Computed values

PET-OMAD-S (machine-learned potential) predicts that Cd3HgTe4 (P-4m2) (remark: without LO-TO splitting) has a highest optical phonon frequency at Γ of 154 1/cm.
r²SCAN gives trigonal Ga₂AlAs₃ (P3m1) (at 1 GPa) (remark: without LO-TO splitting) a highest optical phonon frequency at Γ of 378 1/cm.
PET-OMat-S (machine-learned potential) gives ScAu2Sn (P4/mmm) (remark: without LO-TO splitting) a highest optical phonon frequency at Γ of 180 1/cm.
r²SCAN gives monoclinic Ag₂CdSnS₃Se (Cm) (remark: without LO-TO splitting) a highest optical phonon frequency at Γ of 331 1/cm.
PET-OMat-S (machine-learned potential) gives tetragonal ordered Hf₀.₅Ti₁.₅Cu (P4mm) (remark: without LO-TO splitting) a highest optical phonon frequency at Γ of 292 1/cm.
r2SCAN+D3(BJ) gives monoclinic Mo₂WSe₆ (Cm) (remark: without LO-TO splitting) a highest optical phonon frequency at Γ of 346 1/cm.
GGA-PBEsol predicts that monoclinic Mg₃CuS₃Se (Cm) (on the lattice of Mg3CdS3Se) (remark: without LO-TO splitting) has a highest optical phonon frequency at Γ of 319 1/cm.
r2SCAN+D3(BJ) gives trigonal Zn₂Ga₂S₅ (P-3m1) (remark: without LO-TO splitting) a highest optical phonon frequency at Γ of 453 1/cm.